Compound, System, Method, Remark, ECoN in cation layer 1 from the surface (mean of both sides), ECoN in cation layer 2 from the surface (mean of both sides)
unsupported 3-cation-layer Hf0.5Zr0.5O2 (211) slab cleaved from the antipolar Pbca phase, "indexed on a 10.0 × 5.2 × 5.1 Å cell, Hf and Zr in alternate planes, bare", r2SCAN+rVV10, not checked against measurements, 5.7, 6.8